First-principles data

Fr2SiTe4 (space group C2/m)
functional: r²SCAN+rVV10
d_NN(Si–Te): 2.45 angstrom
d_NN(Fr–Te): 3.89 angstrom